r2SCAN meta-GGA gives fluorine interstitial (F_i) in amorphous Ga-Zn oxide with Ga:Zn = 1:1 (at a site where it rests at charge -1 as a fluoride ion, with F bonded to Zn at 2.01 Å, Zn at 2.03 Å, Zn at 2.43 Å, Fermi level at the conduction band minimum, against ½F2) (remark: a learned potential made the glass; not checked against measurements; one site in one model; includes a lasting rearrangement of the glass) a formation energy (charge -1) of -4.16 eV.
r2SCAN meta-GGA gives the N dopant at the O site of amorphous Ga-Zn-O with cation ratio Ga:Zn = 2:1 (at an O site originally bonded to Ga at 1.80 Å, Ga at 1.84 Å, Zn at 2.13 Å, Fermi level at the conduction band minimum, against ½N2 and ½O2) (remark: a learned potential made the glass; not checked against measurements, and a related check on crystals missed; one site in one model) a formation energy (charge +1) of 5.49 eV and a formation energy (charge -1) of 3.35 eV.
r2SCAN meta-GGA predicts that a near-interface V_Si for SiO2 on polar-face 4H-SiC (model 4) (6.4 Å into the 4H-SiC from interface 2, the C face, (000-1), of 4H-SiC against SiO2, at a site bonded to 4 C, Fermi level at the VBM of 4H-SiC, against Si) (remark: one site in one model; the defect moves or rebonds away from this site; a broken-symmetry spin state; not checked against measurements) has a formation energy (charge 0) of 7.31 eV.
rev-vdW-DF2 predicts that atomic H adsorbed on Al-terminated θ-CuAl2(001) precovered with 2.2 Me-amd per nm² (1.83 nm² cell, Me-amd: N,N'-dimethylacetamidinate) (remark: this method missed its lab check on clean surfaces; the layer has a lower arrangement that the search missed) has a formation energy (against H2(g)) of -0.27 eV.
r2SCAN meta-GGA gives a Si vacancy near the interface of Si2N2O on Si(001) (3.5 Å into the Si from interface 2, at a site bonded to 4 Si, Fermi level at the VBM of Si, against Si) (remark: one site in one model; includes a wider rearrangement of the stack; not checked against measurements) a formation energy (charge -2) of 3.79 eV.
RPBE//rev-vdW-DF2 predicts that atomic H adsorbed on Ru(10-15) precovered with 1.8 dmpd per nm² (1.69 nm² cell, dmpd: 2,4-dimethylpentadienyl) (remark: the same calculation in rev-vdW-DF2 missed its lab check on clean surfaces) has a formation energy (against H2(g)) of -0.58 eV.
optB88-vdW//rev-vdW-DF2 gives O* on Rh(211) at an acac* precoverage of 1.7 nm⁻² (1.78 nm² cell, acac: acetylacetonate) (remark: the same calculation in rev-vdW-DF2 missed its lab check on clean surfaces) a formation energy (against H2O(g) and H2(g)) of 0.00 eV.
HISS predicts that the Hf_Si substitutional defect near the interface of Hf0.5Zr0.5O2(100) in its orthorhombic phase on amorphous SiO2 (1.2 Å into the amorphous SiO2 from interface 2, at a site bonded to 4 O, Fermi level at the VBM of orthorhombic Hf0.5Zr0.5O2, against hcp Hf and Si) (remark: one site in one model; its rebonding leaves an atom further out short of a bond; a hybrid's energy for a metal is a doubtful reference; not checked against measurements) has a formation energy (charge +2) of -5.04 eV and a formation energy (charge +1) of -3.04 eV.
HSE06+D3(BJ) predicts that an O vacancy near the interface of amorphous Al2O3 on monolayer MoS2 (5.2 Å into the amorphous Al2O3 from interface 1, at a site bonded to 3 Al, Fermi level at the VBM of monolayer MoS2, against O2 molecules) (remark: one site in one model; not converged with the cell's size; a lower structure may be missing; not checked against measurements) has a formation energy (charge +2) of -0.16 eV.
r2SCAN meta-GGA predicts that interstitial O near the interface of amorphous ZrO2 on amorphous SiO2 (0.8 Å into the amorphous ZrO2 from interface 1, bonded to 2 O at charge +2, bonded to 3 Zr at charge -2, Fermi level at the VBM of amorphous ZrO2, against O2 molecules) (remark: one site in one model; not converged with the cell's size; its depth differs with its charge; not checked against measurements) has a formation energy (charge +2) of -0.16 eV and a formation energy (charge -1) of 2.20 eV.
RPBE//rev-vdW-DF2 gives Ni(CH2CHCH2)(CH2CHCH) adsorbed on Al-terminated NiAl(100) (remark: the same calculation in rev-vdW-DF2 missed its lab check) a formation energy (against Ni(s), CH4(g) and H2(g)) of 5.33 eV.
r2SCAN meta-GGA gives a Ge vacancy near the SiO2/Si0.5Ge0.5(001) interface (Si0.5Ge0.5 strained to Si) (2.0 Å into the Si0.5Ge0.5 from interface 2, at a site bonded to 1 Ge + 3 Si, Fermi level at the VBM of Si0.5Ge0.5, against Ge) (remark: one site in one model; the defect moves or rebonds away from this site; includes a wider rearrangement of the stack; not converged with the cell's size; not checked against measurements) a formation energy (charge 0) of 2.16 eV and a formation energy (charge -1) of 2.85 eV.
optB88-vdW//rev-vdW-DF2 gives Al(CH3) on Al/Rh-terminated RhAl(110) with 15.8 preadsorbed Al atoms/nm² (1.01 nm² cell) (remark: the same calculation in rev-vdW-DF2 missed its lab check on clean surfaces; the surface itself rearranges) a formation energy (against Al(s), CH4(g) and H2(g)) of 0.18 eV and a change in adsorption energy from the clean surface (positive if weaker) of 1.21 eV.